- ZrSi2 [Cmcm], Au migration by the vacancy mechanism, on Si's site, paired with a vacancy of Si, axes c < a < b: RPBE on r2SCAN geometries (remark: not checked against measurements; activation energies built on it missed their lab check) activation energy for migration in the [100] direction 1.24 eV, upper bound on the migration barrier within the (010) plane 1.24 eV, E_m (3D), upper bound 2.22 eV, highest transition-state energy among the impurity hops, referenced to the ground-state impurity–vacancy complex 1.19 eV